Computed values

Crystal	Symmetry	Theory	Result
Ca2ZnSn	Amm2	r²SCAN	interband contribution to ε2 at 3 eV 9.7; interband contribution to ε2 at 5 eV 6.1
Pd14SnSb	P4/mmm	r²SCAN	interband contribution to ε2 at 0.5 eV 103; interband contribution to ε2 at 0.75 eV 57; interband contribution to ε2 at 1 eV 38; interband contribution to ε2 at 1.25 eV 31; interband contribution to ε2 at 1.5 eV 26; interband contribution to ε2 at 2 eV 18
Er2Au2Sn	P42/mnm	r²SCAN	interband contribution to ε2 at 0.5 eV 65; interband contribution to ε2 at 0.75 eV 53; interband contribution to ε2 at 1 eV 47; interband contribution to ε2 at 1.25 eV 34; interband contribution to ε2 at 1.5 eV 28; interband contribution to ε2 at 2 eV 24
HfCoRhIn	F-43m	r²SCAN	interband contribution to ε2 at 0.5 eV 37; interband contribution to ε2 at 0.75 eV 13; interband contribution to ε2 at 1 eV 20; interband contribution to ε2 at 1.25 eV 21; interband contribution to ε2 at 1.5 eV 21; interband contribution to ε2 at 2 eV 15
monoclinic Sc5Se8	C2/m	r²SCAN+rVV10	interband contribution to ε2 at 0.5 eV 15; interband contribution to ε2 at 0.75 eV 5.6; interband contribution to ε2 at 1 eV 2.5; interband contribution to ε2 at 1.25 eV 2.1; interband contribution to ε2 at 1.5 eV 1.9; interband contribution to ε2 at 2 eV 1.8
trigonal Sn2Zr3ScC2	P3m1	r²SCAN	interband contribution to ε2 at 0.5 eV 39; interband contribution to ε2 at 0.75 eV 33; interband contribution to ε2 at 1 eV 27; interband contribution to ε2 at 1.25 eV 20; interband contribution to ε2 at 1.5 eV 18; interband contribution to ε2 at 2 eV 18
LaY3Cu2	P4/mmm	r²SCAN	interband contribution to ε2 at 0.5 eV 59; interband contribution to ε2 at 0.75 eV 42; interband contribution to ε2 at 1 eV 44; interband contribution to ε2 at 1.25 eV 30; interband contribution to ε2 at 1.5 eV 22; interband contribution to ε2 at 2 eV 13
tetragonal Sn3Pt4Sr2Si	P-4m2	r²SCAN	interband contribution to ε2 at 3 eV 6.0; interband contribution to ε2 at 5 eV 6.4
Hf2AuB2	Cmmm	r²SCAN	interband contribution to ε2 at 0.5 eV 29; interband contribution to ε2 at 0.75 eV 22; interband contribution to ε2 at 1 eV 22; interband contribution to ε2 at 1.25 eV 14; interband contribution to ε2 at 1.5 eV 13; interband contribution to ε2 at 2 eV 9.4
orthorhombic Co2LaB6	Immm	r²SCAN	interband contribution to ε2 at 0.5 eV 31; interband contribution to ε2 at 0.75 eV 35; interband contribution to ε2 at 1 eV 23; interband contribution to ε2 at 1.25 eV 23; interband contribution to ε2 at 1.5 eV 24; interband contribution to ε2 at 2 eV 17
YCoGa3	Pm-3m	r²SCAN	interband contribution to ε2 at 0.5 eV 54; interband contribution to ε2 at 0.75 eV 48; interband contribution to ε2 at 1 eV 37; interband contribution to ε2 at 1.25 eV 28; interband contribution to ε2 at 1.5 eV 26; interband contribution to ε2 at 2 eV 28
tetragonal ZnRh5Sc2B2	P4/mbm	r²SCAN	interband contribution to ε2 at 3 eV 14; interband contribution to ε2 at 5 eV 11